O8Ru3W [R-3] by DFT (PBEsol) => formation energy -1.31 eV/atom
Al4Ga3P7 [R3m], ordered R3m structure with 14% unlike-atom pairs by MACE-MPA-0 (machine-learned potential) => formation energy -0.55 eV/atom